First-principles data

| formula | symmetry | system | functional | remark | result |
|---|---|---|---|---|---|
| La9In3C2 | P-3m1 | neutral In interstitial, 28-atom cell | HSE | - | density of electronic states g(E) within roughly 0.4 eV on either side of the Fermi level 0.603 states/eV per atom |
| Ag3In | P63/mmc | Sn substituting for In, 1 in 6 | r²SCAN | - | lattice parameter along the a axis 5.955 angstrom; c 4.800 angstrom; average distance from the dopant site to its 12 nearest neighbors 2.984 angstrom; atomic volume change ΔΩ/Ω0 0.505 % |
| tetragonal Y4HfC5 | I4/m, No. 87 | - | GGA-PBEsol | - | density of electronic states g(E) within roughly 0.4 eV on either side of the Fermi level 0.651 states/eV per atom |
| magnesium metagermanate | - | (110) film, ≈8 Å thick, O → Se substitution at the outermost O sites | r²SCAN-L | - | electron affinity (EA) 4.9 eV |
| YNi2Cu | R-3m | (11-20) surface, 6.1 Å film | r²SCAN | - | workfunction 4.1 eV |
| rhombohedral AlBiS2 (11-20) surface | R-3m, No. 166 | 8.7 Å thick | r²SCAN | - | surface energy per unit area 0.5 J/m^2 |
| Cd3AsCl2Br | Pm | Te substituting for Cl (2-fold site), 1 in 8 | HSE | - | calculated maximum gap around the Fermi energy 0.916 eV; calculated HOMO-LUMO gap 0.711 eV; total spin magnetic moment of the cell 1 μ_B; largest local magnetic moment (spin contribution) 0.640 μ_B |
| tetragonal Ru2NiAl3 (110) surface | P4/mmm, No. 123 | 6.3 Å thick | r²SCAN | - | density of electronic states g(E) within roughly 0.2 eV on either side of the Fermi level 0.561 states/eV per atom |
| rhombohedral Ca3LaAl8 | R3m, No. 160 | neutral point defect V_Al (site 2 of 4), 48-atom host supercell, chemical potentials taken from the elemental phases | GGA-PBEsol | - | defect formation energy 1.5 eV |
| Ag2CoAlF7 weberite | - | - | r²SCAN50 | - | calculated maximum gap around the Fermi energy 7.488 eV; calculated HOMO-LUMO gap 7.488 eV; largest local magnetic moment (spin contribution) 2.790 μ_B |
| orthorhombic RuCoAl2 | Pmm2, No. 25 | neutral point defect V_Ru (next to 8 Al), supercell of 24 atoms | r²SCAN | - | density of electronic states g(E) within roughly 0.4 eV on either side of the Fermi level 0.476 states/eV per atom |
| orthorhombic LiLa2O3H (010) surface | Immm, No. 71 | 5.6 Å thick | BLYP+D3 | doubtful: it includes the strain energy of another functional's geometry | surface energy per unit area 1.7 J/m^2 |